Calculated properties

With vdW-DF-C09, we obtain for a (10-10)-cut slab of SnAgY (about 8 Å thick) a density of states N(E) averaged over approximately E_F ± 0.2 eV of 0.595 states/eV per atom.
With DFT-PBEsol, we obtain for the (11-20) surface plane of ordered Ba0.5Ca0.5AgZn in #164 (7.0 Å film) a density of states N(E) averaged over approximately E_F ± 0.2 eV of 0.636 states/eV per atom.
Calculations on Ru2Si in #12 with WC yield a density of states N(E) averaged over approximately E_F ± 0.2 eV of 0.672 states/eV per atom.
With DFT (LDA), we obtain for the (101) surface plane of Cu4Ni2Y in #139 (7.6 Å film) a density of states N(E) averaged over approximately E_F ± 0.2 eV of 0.651 states/eV per atom.
Calculations on the (11-20) surface plane of La3P2 in #166 (6.2 Å film) with WC yield a density of states N(E) averaged over approximately E_F ± 0.2 eV of 0.914 states/eV per atom.
Calculations on the (100) surface plane of AlZnCa in #44 (6.8 Å film) with DFT-PBEsol yield a density of states N(E) averaged over approximately E_F ± 0.2 eV of 0.701 states/eV per atom.
With DFT-r2SCAN, we obtain for a (001)-cut slab of AuMg2Ba (about 13 Å thick (on the ordered crystal's own axes), with Cd for the outermost Mg) a density of states N(E) averaged over approximately E_F ± 0.2 eV of 0.612 states/eV per atom.
Calculations on the (110) surface plane of ordered Hf0.5Zr0.5Ga in #109 (4.1 Å film) with TM yield a density of states N(E) averaged over approximately E_F ± 0.2 eV of 1.043 states/eV per atom.
With HSE12s, we obtain for the (110) surface plane of GaCu4Y5 in #123 (4.9 Å film) (remark: doubtful) a density of states N(E) averaged over approximately E_F ± 0.2 eV of 0.936 states/eV per atom.
With DFT-PBEsol, we obtain for a (110)-cut slab of Ni2PtCo2 (about 7 Å thick (on the ordered crystal's own axes), with Al for the outermost Pt) a density of states N(E) averaged over approximately E_F ± 0.2 eV of 1.033 states/eV per atom, a spin polarization near E_F of -55.11 % and a largest local magnetic moment (spin contribution) of 1.870 μ_B.
With DFT-PBEsol, we obtain for the (10-11) surface plane of Pd4Mo in #166 (4.7 Å film) (remark: doubtful) a density of states N(E) averaged over approximately E_F ± 0.2 eV of 1.335 states/eV per atom.
With r²SCAN+SOC, we obtain for the (100) surface plane of Ru3Nb in #139 (3.8 Å film) a density of states N(E) averaged over approximately E_F ± 0.2 eV of 1.619 states/eV per atom.